Simulation summary

Al3PAs2 (space group Cmc21) (+1.5% uniaxial strain along [010]) was studied in GFN1-xTB (tight binding), where its ΔE vs. the undeformed cell equals 1.325 meV/atom and its uniaxial normal stress (compression negative) equals 1.322 GPa.
Within GGA-PBEsol, a 2D sheet of As₂Se₃ (+0.8% biaxial strain in its plane) is found to have a ΔE vs. the undeformed cell of 0.639 meV/atom and a mean in-plane 2D stress (positive = tensile) of 0.289 N/m.
Within PET-OMat-S (machine-learned potential), a sheet of W2Te3S (+3% biaxial strain in its plane) is found to have a ΔE vs. the undeformed cell of 21.04 meV/atom and a mean in-plane 2D stress (positive = tensile) of 3.092 N/m.
Within GGA-PBEsol, orthorhombic LuGaPAs (space group Pmm2) (-0.8% biaxial strain in the (010) plane) is found to have a ΔE vs. the undeformed cell of 1.230 meV/atom and a half-trace of the in-plane stress tensor (compression negative) of -0.909 GPa.
Ti3Zn (space group Pmm2) (-0.75% biaxial strain in the (001) plane) was studied in PET-OMat-S (machine-learned potential), where its ΔE vs. the undeformed cell equals 0.885 meV/atom and its half-trace of the in-plane stress tensor (compression negative) equals -1.130 GPa.
Within SevenNet-l3i5 (machine-learned potential), ScGa2AlN4 (space group Pm) (-1% uniaxial strain along [010]) is found to have a ΔE vs. the undeformed cell of 0.853 meV/atom and a uniaxial normal stress (compression negative) of -2.266 GPa.
Within r²SCAN, rhombohedral CsBiF₄ (space group R-3m) (+2.25% shear strain between [0001] and [1-100]) is found to have a ΔE vs. the undeformed cell of 0.645 meV/atom and a shear stress component of 0.448 GPa.
Within MACE-MPA-0 (machine-learned potential), TiFe5Co6 (space group P2/m) (+0.75% shear strain between [001] and [010]) is found to have a ΔE vs. the undeformed cell of 0.278 meV/atom and a shear stress component of 0.992 GPa.
Zr3TiO8 (space group C222) (-2.25% biaxial strain in the (100) plane, other dimensions held) was studied in rigid-ion Morse (force field), where its ΔE vs. the undeformed cell equals 18.27 meV/atom and its half-trace of the in-plane stress tensor (compression negative) equals -10.06 GPa.
monoclinic LaCu₂InO₄ (space group C2/m) (+2% biaxial strain in the (001) plane, other dimensions held) was studied in GGA-PBE, where its ΔE vs. the undeformed cell equals 10.03 meV/atom and its half-trace of the in-plane stress tensor (compression negative) equals 4.676 GPa.
orthorhombic Li₂TiO₃ (space group Immm) (+2.25% shear strain between [001] and [100]) was studied in GGA-PBEsol, where its ΔE vs. the undeformed cell equals 0.548 meV/atom and its shear stress component equals 0.908 GPa.
trigonal In₉Al₂GaTe₃Se₉ (space group P31m) (+2% biaxial strain in the (0001) plane, other dimensions held) was studied in PBE+D3(BJ), where its ΔE vs. the undeformed cell equals 5.994 meV/atom and its half-trace of the in-plane stress tensor (compression negative) equals 1.539 GPa.
Within GFN1-xTB (tight binding), CaF2-type NiSi₂ (-3% uniaxial strain along [110], other dimensions held) is found to have a ΔE vs. the undeformed cell of 5.524 meV/atom and a uniaxial normal stress (compression negative) of -4.102 GPa.
Within PET-OMat-S (machine-learned potential), tetragonal TiFeCoPt (space group P4mm) (+3% uniaxial strain along [110], other dimensions held) is found to have a ΔE vs. the undeformed cell of 9.883 meV/atom and a uniaxial normal stress (compression negative) of 7.565 GPa.
NiTi (space group P21/m) (-1.5% biaxial strain in the (010) plane) was studied in MEAM (force field) (remark: doubtful: it relaxed to a cell whose proportions differ from the given one's by over 8%), where its ΔE vs. the undeformed cell equals 3.040 meV/atom and its half-trace of the in-plane stress tensor (compression negative) equals -2.339 GPa.
Within PET-MAD-S 1.6 (machine-learned potential), rhombohedral Ga₅AlAs₆ (space group R3) (+2.4% biaxial strain in the (0001) plane) is found to have a ΔE vs. the undeformed cell of 12.06 meV/atom and a half-trace of the in-plane stress tensor (compression negative) of 3.421 GPa.
tetragonal MgTiCo₆C₂ (space group P4/mmm) (+2% uniaxial strain along [100]) was studied in r²SCAN, where its ΔE vs. the undeformed cell equals 4.499 meV/atom and its uniaxial normal stress (compression negative) equals 6.819 GPa.
Within MACE-MPA-0 (machine-learned potential), monoclinic GeSn₂N₄ (space group P2₁/m) (+2% uniaxial strain along [001], other dimensions held) is found to have a ΔE vs. the undeformed cell of 3.233 meV/atom and a uniaxial normal stress (compression negative) of 3.289 GPa.
AgCuS (space group Cmcm) (-2.4% uniaxial strain along [100]) was studied in r²SCAN, where its ΔE vs. the undeformed cell equals 2.182 meV/atom and its uniaxial normal stress (compression negative) equals -1.618 GPa.
rutile-type CoF₂ (-4.5% biaxial strain in the (001) plane, other dimensions held) was studied in GGA-PBEsol (remark: doubtful), where its ΔE vs. the undeformed cell equals 43.09 meV/atom.
trigonal Hf₂ZrSSe₅ (space group P3m1) (-0.8% biaxial strain in the (0001) plane) was studied in LDA, where its ΔE vs. the undeformed cell equals 1.230 meV/atom and its half-trace of the in-plane stress tensor (compression negative) equals -1.002 GPa.
Within SevenNet-l3i5 (machine-learned potential), trigonal K₃S₂O (space group P3) (-0.8% biaxial strain in the (0001) plane) is found to have a ΔE vs. the undeformed cell of 0.513 meV/atom and a half-trace of the in-plane stress tensor (compression negative) of -0.383 GPa.
monoclinic Pb₆S₃Se₂Te (space group P2/m) (-2% uniaxial strain along [100]) was studied in PET-OMat-S (machine-learned potential), where its ΔE vs. the undeformed cell equals 1.598 meV/atom and its uniaxial normal stress (compression negative) equals -0.855 GPa.
trigonal GeTiO₄ (space group P312) (-1% biaxial strain in the (0001) plane) was studied in rigid-ion Morse (force field) (remark: doubtful), where its ΔE vs. the undeformed cell equals 2.346 meV/atom and its half-trace of the in-plane stress tensor (compression negative) equals -1.713 GPa.
orthorhombic MgZnSiO₄ (space group Imma) (+2.4% uniaxial strain along [001]) was studied in rigid-ion Morse (force field), where its ΔE vs. the undeformed cell equals 3.573 meV/atom and its uniaxial normal stress (compression negative) equals 4.849 GPa.
wurtzite GaN (space group P63mc) (-1.2% uniaxial strain along [1-100]) was studied in PET-OMAD-S (machine-learned potential), where its ΔE vs. the undeformed cell equals 1.476 meV/atom and its uniaxial normal stress (compression negative) equals -3.354 GPa.
CsCl-type FeRh (-1.5% biaxial strain in the (001) plane) was studied in PET-OMat-S (machine-learned potential), where its ΔE vs. the undeformed cell equals 1.189 meV/atom and its half-trace of the in-plane stress tensor (compression negative) equals -0.918 GPa.
rhombohedral ordered Sn₀.₂₅Si₀.₇₅ (space group R3m) (+1.5% uniaxial strain along [0001]) was studied in GFN1-xTB (tight binding), where its ΔE vs. the undeformed cell equals 1.991 meV/atom and its uniaxial normal stress (compression negative) equals 1.707 GPa.
Within PET-OMAD-S (machine-learned potential), monoclinic Nb₂TiRe (space group P2/m) (+2.4% biaxial strain in the (001) plane, other dimensions held) is found to have a ΔE vs. the undeformed cell of 22.30 meV/atom and a half-trace of the in-plane stress tensor (compression negative) of 8.745 GPa.
Within PET-OMAD-S (machine-learned potential), willemite-II Si₃N₄ (+2.4% biaxial strain in the (111) plane, other dimensions held) is found to have a ΔE vs. the undeformed cell of 20.92 meV/atom and a half-trace of the in-plane stress tensor (compression negative) of 13.95 GPa.
Within LDA, hexagonal LiCl (space group P6₃mc) (+1.5% shear strain between [0001] and [11-20]) is found to have a ΔE vs. the undeformed cell of 0.126 meV/atom and a shear stress component of 0.145 GPa.
Within rev-vdW-DF2, TaMoTe4 (space group P-6m2) (-2.4% biaxial strain in the (0001) plane) (remark: doubtful) is found to have a ΔE vs. the undeformed cell of 14.34 meV/atom.